DFT results

crystal  symmetry  case  theory  remark  result
wurtzite AlN  P63mc  Ge on Al's site next to Si on Al's site, charge -1, spin 1/2, about Cs symmetry, nucleus: Al with 4 N at 1.83 to 1.95 Å, 3.24 Å from the atom with the most spin, mean of 2 alike  r2SCAN on HSE06 geometries  this charge is never the stable one; the isotropic part lacks core polarization  isotropic ²⁷Al HFCC 9.24 MHz; b(²⁷Al) = (A_∥ − A_iso)/2 0.73 MHz
rock-salt lead(II) selenide  Fm-3m, no. 225  Sn(Pb) center, at the chemical-potential limit giving the lowest formation energy, Δμ(Sn) = -0.58 eV, Δμ(Pb) = -0.96 eV (elemental references)  r2SCAN+rVV10 with HSE06 band edges  the defect may not keep this charge in a larger cell; not checked against measurements  charge-state +2 formation energy (E_F at the VB maximum) 0.55 eV; charge-state +1 formation energy (E_F at the VB maximum) 0.39 eV
O3 adsorbate on Ru(0001) with a preadsorbed chd density of 1.3 nm⁻²  -  1.59 nm² cell, chd: 1,3-cyclohexadiene  rev-vdW-DF2  includes a transfer of charge that depends on the cell, and is probably overstated; an adsorbed state may be short-lived; only a state on top of the layer, and a chemisorbed one may have been missed; it may split as it lands; the search may have missed a lower arrangement of the layer  total net Bader charge summed over the adsorbate atoms -0.53 e; Δφ on adsorption 0.93 eV; highest harmonic wavenumber of the adsorbate 1009 cm⁻¹
α-quartz SiO2  P3221  S on O's site next to Sn on Si's site, net spin 1 μB at charge +3 and 0 μB at charge +2, in a metastable form at charge +3  HISS  it has rearranged away from the named sites; one charge is never the lowest (negative U); an unsure charge correction; this method missed its lab check  (3+/2+) defect level above the top of the valence band 0.78 eV; (3+/2+) defect level below the bottom of the conduction band 8.19 eV